Compound	Symmetry	Functional	Remark	Highest Γ-point phonon frequency [cm⁻¹]
orthorhombic PtCo2PdNi4	Pmmm, no. 47	MACE-MPA-0 (machine-learned potential)	without LO-TO splitting	233